Calculated properties

α-Al2O3 [R-3c], P on O's site, charge 0, spin 1/2, about C2 symmetry, nucleus: O with 4 Al at 1.87 to 1.98 Å, 2.76 Å from the atom with the most spin, mean of 2 alike; HSE06; PAW-sphere p spin population of the atom: 0.043 electrons
interstitial O at the metastable form of the coincidence interface of Al-terminated θ-CuAl2(001) with N-terminated WC-type TaN(0001), one solute atom per 1.08 nm², matched at 3:15 surface cells, rotated by 15°, TaN strained by 0.1% and -3.7%; RPBE (remark: the same calculation in r2SCAN missed its lab check; an idealized interface, with no sites tried inside the TaN; the clean interface may be only metastable; a lower structure may exist; the fracture surfaces are metastable; the conductor would break within itself first); effect of solute on work of separation, per solute atom, Rice-Wang (positive = cohesion-enhancing, negative = embrittling), TaN-side fracture surface carrying the solute: 0.69 eV
bare (111)-oriented rhodium surface, Cl atom (in ClSi; bonded to Si) of reacted SiCl2 (split into ClSi (on Rh) and Cl (on Rh)), adsorbed at an areal density of 1.01/nm²; RPBE ΔSCF on r2SCAN+rVV10 geometries (remark: its lab check passed, but had no case like this; other products may be lower); Cl 2p3/2 binding energy (referenced to the Fermi level, calibrated to one measured line): 199.03 eV
metathesis reaction TaBr₅ + SiH₂Cl₂ → TaBr₄Cl + SiH₂BrCl in the gas phase; ωB97M-V//ωB97X-D3(BJ); Eckart transmission coefficient for the highest-energy transition state at 100 °C: 1; Eckart transmission coefficient for the highest-energy transition state at 200 °C: 1; Eckart transmission coefficient for the highest-energy transition state at 300 °C: 1; Eckart transmission coefficient for the highest-energy transition state at 400 °C: 1
wurtzite GaN [P63mc], vacancy of N next to interstitial H, charge +1, spin 1/2, about Cs symmetry, nucleus: Ga with 1 H at 1.79 Å and 3 N at 1.90 to 1.93 Å, 3.43 Å from the atom with the most spin; HSE06 (remark: this charge is never the stable one); ⁶⁹Ga quadrupole coupling constant: 55.7 MHz; quadrupolar asymmetry parameter ηQ: 0.22; integrated spin magnetization in the atom's Voronoi volume: 0.009 electrons; integrated s spin density inside the atomic PAW sphere: 0.003 electrons; PAW-sphere p spin population of the atom: 0.005 electrons; d-orbital spin population in the atom's PAW sphere: 0.005 electrons
low-density amorphous structure of InGaZnO₄ at 5.24 grams per cubic centimetre, Zn atom (bonded to 4 O; 3.09 Å from the defect) at an O vacancy holding one H (charge -1; as H on metal; the missing O was bonded to 2 Ga and 1 Zn; nearest metals Ga at 1.8 Å, Zn at 2.0 Å, Ga at 2.8 Å, Zn at 3.1 Å and Zn at 3.6 Å); HSE06 on r2SCAN geometries (remark: such values missed their lab check; a learned potential made the glass; it may ionize in a larger cell; metals trap two of the electrons, and in HSE06 such forms are almost never as stable as charge +1); C_Q (e²qQ/h) of ⁶⁷Zn: 38.6 MHz
amorphous multicomponent oxide with In, Ga and Zn cations in a mole ratio of 1:2:1, O atom (neighbours Ga at 1.88 Å (which has 4 O), Zn at 1.91 Å (3 O), Zn at 1.99 Å (5 O); 3.06 Å from the defect) at an O vacancy (charge +1; the missing O was bonded to 1 In, 1 Ga and 1 Zn; nearest metals In at 1.9 Å, Zn at 2.0 Å, Ga at 2.6 Å, Ga at 3.7 Å and Ga at 3.9 Å); HSE06 on r2SCAN geometries (remark: not checked against measurements; a learned potential made the glass; this form is never the stable one in HSE06); ¹⁷O isotropic hyperfine coupling constant: -64.0 MHz; smallest-magnitude principal value of the ¹⁷O hyperfine tensor: -44.0 MHz; intermediate-magnitude ¹⁷O A-tensor principal component: -44.0 MHz; largest-magnitude ¹⁷O A-tensor principal component: -103 MHz
gaseous ZnMe(OAc), name: (acetato)(methyl)zinc; ωB97M-V//ωB97X-D3(BJ); ΔE for cation relaxation from the neutral equilibrium structure: -0.60 eV
CaNi₂Si₂ [I4/mmm], crystal structure from r2SCAN; r2SCAN; mean Fermi velocity vF: 5.84 ×10⁵ m/s
H interstitial at Si₃N₄/polar Al₀.₂₅Ga₀.₇₅N interfaces, 3.6 Å into the Al0.25Ga0.75N from interface 1, the metal face, (0001), of Al0.25Ga0.75N against Si3N4, bonded to 1 N at charge +1, bonded to 1 Al + 2 Ga at charge -1; HSE06 (remark: one site in one model; the H stays a proton, with its electrons on the stack's own atoms; its depth differs with its charge; this method missed its lab check); effective correlation energy U_eff at charge state 0: -0.96 eV
two-atom system of uncharged Tc and Ag in free space, Φ = V/VC, with VC the bare-nucleus Coulomb repulsion, lowest electronic state found; scalar-relativistic r2SCAN (remark: not checked against measurements; r2SCAN's free Tc atom has a configuration that isn't the lowest in CCSD(T)); screening function at r = 1.1 Å: 0.00490; screening function at r = 1.2 Å: 0.00344; screening function at r = 1.3 Å: 0.00242; screening function at r = 1.4 Å: 0.00171; screening function at r = 1.5 Å: 0.00120; screening function at r = 1.6 Å: 0.000819
gas-phase reaction CrCl2 → CrCl + Cl; ωB97M-V//PBE0-D3(BJ); enthalpy of bond dissociation at 298 K: 370.3 kJ/mol; Gibbs free energy change of the reaction at 298 K and 1 bar: 337 kJ/mol; Gibbs free energy change of the reaction at 500 K and 1 bar: 314 kJ/mol; Gibbs free energy change of the reaction at 700 K and 1 bar: 290 kJ/mol
decomposition of surface-bound RuO₄ to surface-bound RuO₃ and O on Ru(0001) with 5.9 coadsorbed CO per nm², in-plane cell area 1.02 nm²; optB88-vdW//rev-vdW-DF2 (remark: the same calculation in rev-vdW-DF2 missed its lab check on clean surfaces' barriers; the clean surface's value is doubtful); change in apparent activation energy relative to the clean surface, both measured from the gas phase: 0.62 eV
gas-phase dissociative electron attachment e⁻ + AlMeI → AlI + CH3⁻; B2GP-PLYP-D3(BJ)//ωB97X-D3(BJ) (remark: not checked against measurements); thermochemical onset at 0 K: 1.53 eV
polar orthorhombic (Pca21) HfO2 with Si on 6.25% of the cation sites, with the dopants filling adjacent cation planes in turn, normal to the polar phase's c axis, stress-free, Hf30Si2O64 cell, uniform polarization reversal with oxygen crossing the cation planes, through Pbcm; LDA (remark: not checked against measurements); transition-state energy for polarization switching, relative to the initial polar state: 193.0 meV per formula unit; reaction energy of polarization switching, E_final − E_initial, without dopant rearrangement: 0.0 meV per formula unit; Ps = ΔP/2 along the c axis: 75.0 μC/cm²
O vacancy close to the interface between Al₂O₃ and 4H-SiC(0001), 0.5 Å into the amorphous Al2O3 from interface 2, the C face, (000-1), of 4H-SiC against Al2O3, at a site bonded to 1 Al + 1 C; HSE06 (remark: one site in one model); net spin moment, q = +1: 1 μB; shortest interatomic distance across the vacant site, C-Al, for charge state q = +1: 4.07 Å; largest Hirshfeld atomic magnetic moment, on C, in charge state +1: 0.59 μB
O vacancy in amorphous In–Ga–Zn–O with a cation ratio In:Ga:Zn of 2:1:3, sample #3, 162 atoms; r2SCAN + transition-state theory (remark: a learned potential made the glass; not checked against measurements; a lower path may be missing); lg(D / cm² s⁻¹) at 100 °C for q = +2: -18.9; lg(D / cm² s⁻¹) at 200 °C for q = +2: -15.1; lg(D / cm² s⁻¹) at 300 °C for q = +2: -12.6; lg(D / cm² s⁻¹) at 400 °C for q = +2: -10.9
cyclo[CH(SiH₃)CHCHCHCH]* -> (Cp)* + SiH₃* on Si-terminated Mo₃Si(110); rev-vdW-DF2; dTS(Si-C), breaking bond: 2.47 Å; modulus of the imaginary harmonic frequency of the transition structure on a rigid slab: 111 1/cm; Q_ads^TS (Bader, net): -0.65 e; zero-point energy correction to the forward activation energy: -0.03 eV
the gas-phase dissociative electron attachment e⁻ + SnHF → SnF⁻ + H; r2SCAN-D4//ωB97X-D3(BJ) (remark: not checked against measurements); thermochemical onset at 0 K: 1.27 eV
CH₄* on Si-terminated TiSi(210) (cell axes b < c < a); rev-vdW-DF2; ΔE_ZPE upon adsorption: 0.03 eV; Bader charge on the adsorbate (net): -0.04 e; Δφ on adsorption at 0.97 nm² per adsorbate: -0.35 eV; highest harmonic vibrational frequency of the adsorbate: 3074 1/cm
4-layer stack of BN in Ab Bc Ab Bc stacking, registry given bottom first, anions in caps; rev-vdW-DF2 with spin-orbit coupling (remark: not checked against measurements); change in average atomic-site electrostatic potential from layer 1 to layer 2 (numbered from the bottom up): 156.9 mV; change in average atomic-site electrostatic potential from layer 2 to layer 3 (numbered from the bottom up): -130.2 mV; change in average atomic-site electrostatic potential from layer 3 to layer 4 (numbered from the bottom up): 102.9 mV
freestanding AlN thin film with (0001) orientation and 4 cation layers derived from the wurtzite structure (P63mc), bare, faces named by its polarization as cut; one-shot HSE06 on r2SCAN+rVV10 orbitals and geometries (remark: not checked against measurements; the film left that phase as it relaxed, and what it became depends on the search); slab energy in excess of the bulk crystal divided by the total area of both surfaces: 2.199 J/m^2; E − E_bulk(wurtzite, P63mc): 571.7 meV per cation
Ga/Nb co-substituted Pca2₁ ZrO₂ (Ga on 3.12% of cation sites, Nb on 3.12% of cation sites), fully relaxed at zero stress, one Zr₃₀GaNbO₆₄ special quasirandom structure, uniform switching path that exchanges the polar and spacer layers; r2SCAN+rVV10; mean anion travel with respect to the cation sublattice: 0.546 Å; effective charge of an anion over its travel: -1.97 e
the aqueous cleavage of the Si-Si bond of Si(SiH3)(OH)F-SiH3 (a cluster model of silicon) by HF, 3 further explicit waters, etchant at 1 mol/L, an alternative to the lowest path found, associative path; r2SCAN-D4/SMD//B3LYP-D4 (remark: this method missed its lab check); Gibbs free energy barrier at 25 °C (largest rise from the reactants or any preceding minimum): 75.0 kJ/mol